DFT results

PBEsol on HSE06 geometries predicts that a Si vacancy (charge -1; spin moment 1 μB; 4.6 Å into the Si from the interface; nearest its centre are Si at 0.8 Å, Si at 2.1 Å and Si at 2.2 Å) in a stack of HfO<sub>2</sub>/Si(001) (remark: atoms' shifts narrowly missed their lab check; one small model of the interface; atoms move off their sites) has an initial-state shift in the 2p binding energy of one silicon atom caused by the defect centered 3.5 Å away of -0.08 eV, an average initial-state Si 2p BE shift due to the defect for 2 atoms 3.6 Å from its center of -0.18 eV, an initial-state shift in the 2p binding energy of one silicon atom caused by the defect centered 3.7 Å away of -0.27 eV, an initial-state Si 2p BE shift due to the defect for the atom with the lower of 2 distinct values 3.8 Å from its center of -0.36 eV, an initial-state Si 2p core-level shift (CLS) in binding energy due to the defect for a single atom at 3.8 Å from its centre (higher in value of 2 inequivalent sites there) of -0.27 eV and an initial-state shift in the 2p binding energy of one silicon atom caused by the defect centered 3.9 Å away of -0.39 eV. PBEsol on HSE06 geometries gives a Si vacancy (charge 0; 2.1 Å into the Si from the interface; nearest its centre are Si at 0.8 Å, Si at 2.1 Å and O at 2.2 Å) in a stack of SiO<sub>2</sub> on Si(001), 1.5% biaxial tensile strain (remark: atoms' shifts narrowly missed their lab check; one small model of the interface; atoms move off their sites) an initial-state shift in the 2p binding energy of one silicon atom caused by the defect centered 3.9 Å away of -0.30 eV, an initial-state shift in the 2p binding energy of one silicon atom caused by the defect centered 4.0 Å away of -0.15 eV, an initial-state shift in the 2p binding energy of one silicon atom caused by the defect centered 4.1 Å away of -0.14 eV, an initial-state Si 2p BE shift due to the defect for the atom with the lower of 2 distinct values 4.2 Å from its center of -0.08 eV and an initial-state Si 2p core-level shift (CLS) in binding energy due to the defect for a single atom at 4.2 Å from its centre (higher in value of 2 inequivalent sites there) of 0.03 eV. PBEsol on HSE06 geometries gives an N vacancy (charge -1; 3.7 Å into the amorphous Si3N4 from the interface at the N face (000-1) of Al0.25Ga0.75N; nearest its centre are Si at 1.1 Å, Si at 2.2 Å and Si at 2.4 Å) in a stack of Si3N4 on the polar faces of Al0.25Ga0.75N (remark: atoms' shifts narrowly missed their lab check; one small model of the interface) an initial-state shift in the 2p binding energy of one silicon atom caused by the defect centered 1.1 Å away of -1.24 eV, an initial-state shift in the 2p binding energy of one silicon atom caused by the defect centered 2.2 Å away of -1.40 eV, an initial-state shift in the 2p binding energy of one silicon atom caused by the defect centered 2.4 Å away of -1.51 eV, an initial-state shift in the 1s binding energy of one nitrogen atom caused by the defect centered 2.6 Å away of -0.04 eV, an initial-state N 1s BE shift due to the defect for the atom with the lower of 2 distinct values 2.7 Å from its center of -0.29 eV and an initial-state N 1s core-level shift (CLS) in binding energy due to the defect for a single atom at 2.7 Å from its centre (higher in value of 2 inequivalent sites there) of 0.08 eV. PBEsol on HSE06 geometries predicts that an O vacancy (charge 0; 4.9 Å into the amorphous SiO2 from the interface; nearest its centre are Si at 1.3 Å, Si at 1.4 Å and O at 2.2 Å) in a stack of monoclinic HfO2(001) on amorphous SiO2 (remark: atoms' shifts narrowly missed their lab check; one small model of the interface) has an initial-state shift in the 2p binding energy of one silicon atom caused by the defect centered 3.9 Å away of 0.07 eV, an average initial-state O 1s BE shift due to the defect for 2 atoms 3.9 Å from its center of -0.01 eV and an initial-state shift in the 2p binding energy of one silicon atom caused by the defect centered 4.0 Å away of 0.01 eV.